Calculated properties

With DFT (r2SCAN), we obtain for Ti4Sn2N in I4/mmm, no. 139 a L* value of 74, a CIE 1976 a* coordinate of 0.00, a color parameter b* of -1 and a C* (CIELAB color) of 1.
With r2SCAN+rVV10, we obtain for Tl3La2BiS6 in C2/m, no. 12 a nearest-neighbour Bi–S distance of 2.84 angstrom, a nearest-neighbour La–S distance of 2.89 angstrom and a nearest-neighbour Tl–S distance of 3.22 angstrom.
Calculations on Hf2RuAl3 in R-3m, no. 166 with DFT (r2SCAN) yield a N(E_F) including spin-orbit coupling of 0.74 per eV per atom and a cohesive energy E_c including the spin-orbit interaction of 5.46 eV atom⁻¹.
Calculations on K5Bi2F12 in C2/m, no. 12 with DFT (r2SCAN) yield a per-atom electron population of the occupied F(2p) states of 5.7 and a centroid of the occupied F 2p PDOS (E_F = 0) of -2.75 eV.